First-principles data

- Hf2RhAg3 (P4mm): DFT-PBEsol softest optical mode frequency at q = 0 (negative if unstable) 78.16 1/cm
- LaScS2 (P4/mmm): HISS softest optical mode frequency at q = 0 (negative if unstable) 103.4 1/cm
- HfSn3O8 (P-4m2, No. 115), -1.5% uniaxial deformation along [001], cell otherwise fixed: DFT-r2SCAN softest optical mode frequency at q = 0 (negative if unstable) 43.58 1/cm, ⟨ε∞⟩ 3.757, directionally averaged long-wavelength refractive index 1.938, optical anisotropy Δn (ne − no) 0.021
- TiAg2Al (Fm-3m, No. 225): DFT-HSE06 softest optical mode frequency at q = 0 (negative if unstable) 114.9 1/cm
- Sn4PbTe5 (I4, No. 79): DFT-r2SCAN softest optical mode frequency at q = 0 (negative if unstable) -44.67 1/cm
- sodium thioarsenate (Na3AsS4) (Pmn21, No. 31): PET-OMAD-S+D3(BJ) (machine-learned potential) softest optical mode frequency at q = 0 (negative if unstable) 27.70 1/cm
- ZrScInAl (I4/mmm, No. 139): DFT-PBEsol softest optical mode frequency at q = 0 (negative if unstable) 107.0 1/cm
- FePtNi (I4mm, No. 107), +0.8% isotropic strain within the (110) plane: DFT-PBEsol softest optical mode frequency at q = 0 (negative if unstable) 126.3 1/cm